{"compound": "ZrO2", "system": "(100)-oriented slab, about 10 Å thick", "method": "GGA-PBEsol", "EA [eV]": 3.79}
{"compound": "(11-20) N-phase NaNbO3 surface", "system": "10.8 Å film", "method": "GGA-PBE", "EA [eV]": 3.93}
{"compound": "(11-20) RbLaF4 surface", "space_group": "R-3m", "system": "4.2 Å film", "method": "DFT-LDA", "EA [eV]": 1.46}
{"compound": "(0 1 0) Al6P2As3Sb surface", "space_group": "Cm", "system": "12.1 Å film", "method": "GGA-PBEsol", "EA [eV]": 3.90}
{"compound": "HfSnMoS6", "system": "atomically thin sheet", "method": "GGA-PBE", "EA [eV]": 5.45}
{"compound": "CdAs", "space_group": "Pbca", "system": "(010) surface, 3.9 Å film", "method": "PBE+D3", "EA [eV]": 3.55}
{"compound": "(11-20) CuPt-ordered InGaAs2 surface", "space_group": "R3m", "system": "8.4 Å film", "method": "TPSS", "EA [eV]": 3.92}
{"compound": "(10-10) 2H-ZnSe surface", "system": "13.8 Å film", "method": "HSE06@PBE", "EA [eV]": 3.67, "experiment": "ZnSe (F-43m): electron affinity = 4.09 eV (300 K)"}
{"compound": "Ga4TeSe2S", "space_group": "P2/m", "system": "sheet, 2 layers", "method": "PBE0@PBE", "EA [eV]": 3.26}
{"compound": "Hf4Se5S3", "system": "atomically thin sheet", "method": "GGA-PBE", "EA [eV]": 5.07}
{"compound": "(11-20) Ga5P2As3 surface", "space_group": "R3m", "system": "4.0 Å film", "method": "r²SCAN", "EA [eV]": 3.65}
{"compound": "(11-20) MgBe3O4 surface", "space_group": "P3m1", "system": "7.2 Å film", "method": "GGA-PBE", "EA [eV]": 2.06}
{"compound": "(11-20) Ga3As2Sb surface", "space_group": "P3m1", "system": "6.3 Å film", "method": "GGA-PBE", "EA [eV]": 4.58}
{"compound": "(0 1 0) GeSiO4 surface", "space_group": "Cmmm", "system": "6.1 Å film", "method": "HSE06@PBE", "EA [eV]": 4.93}
{"compound": "rhombohedral Sb2Se3", "system": "atomically thin sheet, 3 layers", "method": "PBE+D3(BJ)", "EA [eV]": 4.93, "experiment": "Sb2Se3 (Pnma): electron affinity = 4.15 eV"}
{"compound": "(0 1 0) In2Hf2O7 surface", "space_group": "C2/m", "system": "4.5 Å film", "method": "GGA-PBE", "EA [eV]": 4.05}
{"compound": "In5GaSe6", "system": "atomically thin sheet", "method": "DFT-LDA", "remark": "doubtful", "EA [eV]": 4.63}
{"compound": "Ge2N2O", "space_group": "Cmc21", "system": "(010) surface, 5.8 Å film", "method": "PBE0@PBE", "EA [eV]": 3.98}
{"compound": "ScSbSe2Te", "space_group": "R3m", "system": "sheet, 2 layers", "method": "r²SCAN", "remark": "doubtful", "EA [eV]": 5.86}
{"compound": "MgSnAs2", "space_group": "R3m", "system": "(11-20) surface, 4.3 Å film", "method": "r²SCAN", "EA [eV]": 4.11}
{"compound": "(0 1 0) In2GaAs2Sb surface", "space_group": "Imm2", "system": "6.4 Å film", "method": "GGA-PBEsol", "EA [eV]": 4.40}
{"compound": "(11-20) In2AlP2As surface", "space_group": "P3m1", "system": "8.3 Å film", "method": "GGA-PBE", "EA [eV]": 3.90}
{"compound": "CdTe", "system": "(110)-oriented slab, about 9 Å thick, with S for the outermost Te", "method": "GGA-PBEsol", "EA [eV]": 4.67}
{"compound": "GaSb", "system": "(110)-oriented slab, about 9 Å thick, with P for the outermost Sb", "method": "GGA-PBEsol", "EA [eV]": 4.53}